{"compound": "Cs2RbHg2Br7", "space_group": "I4/mmm", "method": "r2SCAN+rVV10", "energy offset between the first and second valence bands [eV]": 0.00}
{"compound": "Au6InSb", "space_group": "P4/mmm", "method": "r²SCAN", "theoretical VBM–CBM gap [eV]": 0.00}
{"compound": "Ca2RhZn", "space_group": "P21/m", "method": "r²SCAN", "Fermi-level DOS projected onto Ca 3d orbitals (per eV per Ca atom)": 0.23, "Fermi-level DOS projected onto Rh 4d orbitals (per eV per Rh atom)": 0.27, "Fermi-level DOS projected onto Zn 3d orbitals (per eV per Zn atom)": 0.005}
{"compound": "Zr3Ga", "space_group": "I4/mmm", "method": "r²SCAN", "optical absorption per unit volume of a small spherical particle in water between 400 and 700 nm [μm²/μm³]": 13, "optical absorption per unit volume of a small spherical particle in water between 700 and 1350 nm [μm²/μm³]": 4.6}
{"compound": "Mn2GeCl6", "space_group": "C2/m", "method": "HSE", "largest sphere-integrated Mn moment magnitude [Bohr magnetons]": 4.48}
{"compound": "LiTl3Cr2Cl9", "space_group": "P-3m1", "method": "r2SCAN+U", "average Bader volume of Li [Å^3]": 3.6, "average Bader volume of Tl [Å^3]": 30.0, "average Bader volume of Cr [Å^3]": 10.0, "average Bader volume of Cl [Å^3]": 27.3}
{"compound": "CuAl2Br8", "space_group": "C2/m", "method": "r2SCAN+rVV10", "splitting between the top valence band and the next same-spin band [eV]": 0.00}
{"compound": "LaRh4Ir2", "space_group": "I4/mmm", "method": "r²SCAN", "optical absorption per unit volume of a small spherical particle in water between 400 and 700 nm [μm²/μm³]": 11, "optical absorption per unit volume of a small spherical particle in water between 700 and 1350 nm [μm²/μm³]": 3.3}
{"compound": "Mg3Zn3Al8", "space_group": "Immm", "method": "r²SCAN", "smallest aluminum–aluminum separation d_min [angstrom]": 2.62, "shortest Zn–Al distance [angstrom]": 2.64, "smallest zinc–zinc separation d_min [angstrom]": 2.66, "shortest Mg–Al distance [angstrom]": 2.92, "shortest Mg–Zn distance [angstrom]": 2.96}
{"compound": "CaNi2Al8", "space_group": "Pbam", "method": "r²SCAN", "remark": "metallic, and in good metals electrons carry most of the heat", "bulk/shear modulus ratio": 1.53, "v_l [km s⁻¹]": 7.27, "shear wave velocity [km s⁻¹]": 4.30, "average speed of sound [km s⁻¹]": 4.76, "Debye temperature [K]": 562, "lower limit of lattice thermal conductivity [W/(m K)]": 1.4}
{"compound": "Gd4Si2O7S3", "space_group": "I41/amd", "method": "r²SCAN", "ΔE_f [eV atom⁻¹]": -3.13}
{"compound": "Sc6C2ON2", "space_group": "C2/m", "method": "r²SCAN", "second-order elastic constant C11 [GPa]": 338, "second-order elastic constant C12 [GPa]": 66.3, "second-order elastic constant C13 [GPa]": 76.2, "second-order elastic constant C22 [GPa]": 313, "second-order elastic constant C23 [GPa]": 60.8, "second-order elastic constant C33 [GPa]": 332}